Calculated properties

Compound	Case	Method	Remark	Result
Si2H6 adsorbed on Si-terminated ZrSi2(021) (axes c < a < b)	-	rev-vdW-DF2	a pose with a barely broken bond is lower; some starts fell apart, so it may be short-lived	ΔZPE_ads 0.01 eV; adsorbate net charge from Bader charge analysis -0.15 e; work function change upon adsorption at one adsorbate per 0.92 nm² -0.36 eV; largest harmonic frequency of the adsorbed species 2143 1/cm
HBr on Si-terminated TiSi(210) (b < c < a setting)	-	rev-vdW-DF2	-	ΔZPE_ads 0.04 eV; adsorbate net charge from Bader charge analysis -0.03 e; work function change upon adsorption at one adsorbate per 0.97 nm² -0.45 eV; largest harmonic frequency of the adsorbed species 2307 1/cm
adsorbed PH₃ on Si-terminated tetragonal MoSi₂(112)	-	rev-vdW-DF2	-	ΔZPE_ads 0.07 eV; adsorbate net charge from Bader charge analysis 0.02 e; work function change upon adsorption at one adsorbate per 1.24 nm² -0.84 eV; largest harmonic frequency of the adsorbed species 2368 1/cm
CH₃CH₂CH₃ adsorbed on the Si-terminated CoSi₂(111) surface	-	rev-vdW-DF2	-	ΔZPE_ads 0.01 eV; adsorbate net charge from Bader charge analysis -0.04 e; work function change upon adsorption at one adsorbate per 1.12 nm² -0.08 eV; largest harmonic frequency of the adsorbed species 2997 1/cm
cyclo-CH₂CH₂CH₂CH₂CH₂CH₂_ads at the N/Ti-terminated TiN(100) surface	-	rev-vdW-DF2	-	ΔZPE_ads -0.01 eV; adsorbate net charge from Bader charge analysis -0.05 e; work function change upon adsorption at one adsorbate per 1.07 nm² -0.24 eV; largest harmonic frequency of the adsorbed species 2965 1/cm
AlF adsorbed on Rh(211)	-	rev-vdW-DF2	-	ΔZPE_ads 0.05 eV; adsorbate net charge from Bader charge analysis 1.13 e; work function change upon adsorption at one adsorbate per 1.07 nm² 0.49 eV; largest harmonic frequency of the adsorbed species 795 1/cm
MoOBr adsorbed on the Mo(111) surface	-	rev-vdW-DF2	-	ΔZPE_ads 0.04 eV; adsorbate net charge from Bader charge analysis -1.06 e; work function change upon adsorption at one adsorbate per 1.2 nm² 0.14 eV; largest harmonic frequency of the adsorbed species 519 1/cm
BHF₂ adsorbed on the W(110) surface	-	rev-vdW-DF2	-	ΔZPE_ads -0.01 eV; adsorbate net charge from Bader charge analysis -0.75 e; work function change upon adsorption at one adsorbate per 1.14 nm² 0.02 eV; largest harmonic frequency of the adsorbed species 1646 1/cm
SiH₃N(CH₃)₂/C54-TiSi₂(111) (Si-terminated)	-	rev-vdW-DF2	some starts fell apart, so it may be short-lived	ΔZPE_ads 0.01 eV; adsorbate net charge from Bader charge analysis -0.58 e; work function change upon adsorption at one adsorbate per 1.36 nm² -0.67 eV; largest harmonic frequency of the adsorbed species 3021 1/cm
SiCl₃F adspecies on the Si-terminated (011) surface of PtSi (cell axes b < a < c)	-	rev-vdW-DF2	-	ΔZPE_ads 0.02 eV; adsorbate net charge from Bader charge analysis -0.04 e; work function change upon adsorption at one adsorbate per 1.58 nm² 0.04 eV; largest harmonic frequency of the adsorbed species 897 1/cm
CH₃I adsorbed on the Si-terminated NbSi₂(10-12) surface	-	rev-vdW-DF2	-	ΔZPE_ads 0.01 eV; adsorbate net charge from Bader charge analysis 0.01 e; work function change upon adsorption at one adsorbate per 1.53 nm² -0.54 eV; largest harmonic frequency of the adsorbed species 3101 1/cm
SiCl2(CH3)2 adsorbed on Ru(0001)	-	rev-vdW-DF2	-	ΔZPE_ads 0 eV; adsorbate net charge from Bader charge analysis 0.02 e; work function change upon adsorption at one adsorbate per 1.02 nm² -1.61 eV; largest harmonic frequency of the adsorbed species 3039 1/cm
AlCl₂I adsorbed on the Al-terminated Al₃Ta(110) surface	-	rev-vdW-DF2	-	ΔZPE_ads 0.01 eV; adsorbate net charge from Bader charge analysis -1.01 e; work function change upon adsorption at one adsorbate per 1.4 nm² 0.51 eV; largest harmonic frequency of the adsorbed species 326 1/cm
SiHCl₃ adsorbed on the Ir(111) surface	-	rev-vdW-DF2	some starts fell apart, so it may be short-lived	ΔZPE_ads 0.01 eV; adsorbate net charge from Bader charge analysis 0.01 e; work function change upon adsorption at one adsorbate per 1.03 nm² -0.71 eV; largest harmonic frequency of the adsorbed species 2232 1/cm
Al(N(CH₃)₂)3(ads) on CoAl(110) terminated by a mixed Al/Co layer	-	rev-vdW-DF2	-	ΔZPE_ads 0 eV; adsorbate net charge from Bader charge analysis -0.27 e; work function change upon adsorption at one adsorbate per 1.6 nm² -0.68 eV; largest harmonic frequency of the adsorbed species 2998 1/cm
CH3NH2 adsorbed on Si-terminated Mo3Si(110)	-	rev-vdW-DF2	-	ΔZPE_ads 0.09 eV; adsorbate net charge from Bader charge analysis 0.07 e; work function change upon adsorption at one adsorbate per 1.35 nm² -0.63 eV; largest harmonic frequency of the adsorbed species 3405 1/cm
SiI₂ adsorbed on δ-Ni₂Si(100) (b < a < c setting) with Ni termination	-	rev-vdW-DF2	a bond is so stretched that an adsorbate may be little more than its pieces	ΔZPE_ads 0.02 eV; adsorbate net charge from Bader charge analysis 0.04 e; work function change upon adsorption at one adsorbate per 1.05 nm² -0.08 eV; largest harmonic frequency of the adsorbed species 290 1/cm
Al(CH₃CH(CH₂)CH₃)2F* on γ-TiAl(110) with Al termination	-	rev-vdW-DF2	-	ΔZPE_ads -0.01 eV; adsorbate net charge from Bader charge analysis -0.90 e; work function change upon adsorption at one adsorbate per 1.83 nm² -0.06 eV; largest harmonic frequency of the adsorbed species 3023 1/cm
NHNH* on Hf/N-terminated HfN(100)	-	rev-vdW-DF2	the program warned about an electronic state	ΔZPE_ads 0.04 eV; adsorbate net charge from Bader charge analysis -0.97 e; work function change upon adsorption at one adsorbate per 1.03 nm² -0.14 eV; largest harmonic frequency of the adsorbed species 3387 1/cm
CH₃NCCH₂ on the Ru/Si-terminated CsCl-type RuSi(110) surface	-	rev-vdW-DF2	-	ΔZPE_ads 0.09 eV; adsorbate net charge from Bader charge analysis -1.44 e; work function change upon adsorption at one adsorbate per 0.97 nm² -0.70 eV; largest harmonic frequency of the adsorbed species 3112 1/cm
CH3 adsorbed on Cu(111)	-	rev-vdW-DF2	-	ΔZPE_ads 0.11 eV; adsorbate net charge from Bader charge analysis -0.30 e; work function change upon adsorption at one adsorbate per 0.9 nm² -0.35 eV; largest harmonic frequency of the adsorbed species 2922 1/cm
SiCl₃N(CH₃)₂* on Ni/Si-terminated NiSi(111)	-	rev-vdW-DF2	-	ΔZPE_ads 0.04 eV; adsorbate net charge from Bader charge analysis 0.00 e; work function change upon adsorption at one adsorbate per 1.16 nm² -0.90 eV; largest harmonic frequency of the adsorbed species 3039 1/cm
adsorbed CH₂CHCCH on Al-terminated θ-CuAl₂(001)	-	rev-vdW-DF2	-	ΔZPE_ads 0.02 eV; adsorbate net charge from Bader charge analysis -2.61 e; work function change upon adsorption at one adsorbate per 1.46 nm² 0.09 eV; largest harmonic frequency of the adsorbed species 2993 1/cm
NH3 adsorbed on Si-terminated TaSi2(10-12)	-	rev-vdW-DF2	-	ΔZPE_ads 0.12 eV; adsorbate net charge from Bader charge analysis 0.05 e; work function change upon adsorption at one adsorbate per 1.53 nm² -0.60 eV; largest harmonic frequency of the adsorbed species 3425 1/cm
Al₃Sc(111) slab with Al/Sc termination carrying adsorbed Al(acac)I2	acac: acetylacetonate	rev-vdW-DF2	-	ΔZPE_ads -0.04 eV; adsorbate net charge from Bader charge analysis -2.54 e; work function change upon adsorption at one adsorbate per 2.03 nm² -0.26 eV; largest harmonic frequency of the adsorbed species 3067 1/cm
AlHI₂ adsorbed on the Al-terminated Al₃Ti(110) surface	-	rev-vdW-DF2	-	ΔZPE_ads 0.02 eV; adsorbate net charge from Bader charge analysis -1.20 e; work function change upon adsorption at one adsorbate per 1.4 nm² 0.26 eV; largest harmonic frequency of the adsorbed species 1265 1/cm
WOI3 adsorbed on Si-terminated tetragonal WSi2(112)	-	rev-vdW-DF2	the surface itself rearranges; some starts fell apart, so it may be short-lived	ΔZPE_ads 0.03 eV; adsorbate net charge from Bader charge analysis -1.66 e; work function change upon adsorption at one adsorbate per 1.24 nm² 0.43 eV; largest harmonic frequency of the adsorbed species 656 1/cm
N2 adsorbed on Al/Ni-terminated NiAl(110)	-	rev-vdW-DF2	-	ΔZPE_ads 0.05 eV; adsorbate net charge from Bader charge analysis -0.23 e; work function change upon adsorption at one adsorbate per 0.94 nm² 0.01 eV; largest harmonic frequency of the adsorbed species 2159 1/cm
surface-bound MoOBr₂ on (001)-oriented, Mo/N-terminated beta-phase Mo₂N	-	rev-vdW-DF2	some starts fell apart, so it may be short-lived	ΔZPE_ads 0.04 eV; adsorbate net charge from Bader charge analysis -0.84 e; work function change upon adsorption at one adsorbate per 1.08 nm² 0.22 eV; largest harmonic frequency of the adsorbed species 737 1/cm
AlH(CH₃)F* on Al/Rh-terminated RhAl(110)	-	rev-vdW-DF2	-	ΔZPE_ads 0.03 eV; adsorbate net charge from Bader charge analysis 0.17 e; work function change upon adsorption at one adsorbate per 1.01 nm² -0.08 eV; largest harmonic frequency of the adsorbed species 3012 1/cm
MoF6 adsorbed on Si-terminated Mo5Si3(110)	-	rev-vdW-DF2	-	ΔZPE_ads -0.03 eV; adsorbate net charge from Bader charge analysis -1.64 e; work function change upon adsorption at one adsorbate per 1.01 nm² 0.87 eV; largest harmonic frequency of the adsorbed species 680 1/cm
Al(CH₃)F₂* on Al/Ir-terminated IrAl(110)	-	rev-vdW-DF2	-	ΔZPE_ads 0.02 eV; adsorbate net charge from Bader charge analysis -0.28 e; work function change upon adsorption at one adsorbate per 1.02 nm² 0.00 eV; largest harmonic frequency of the adsorbed species 3013 1/cm